With HSE12, we obtain for a film, in (10-10) orientation, of Ba₃Na₃AsSb₂ (about 7 Å thick (on the ordered crystal's own axes)) a calculated minimum direct band gap of 0.891 eV. With HSE, we obtain for triclinic AuSbS₂ (P-1) a calculated minimum direct band gap of 2.153 eV and a hole effective mass m_h* harmonically averaged over directions of 0.495 mₑ.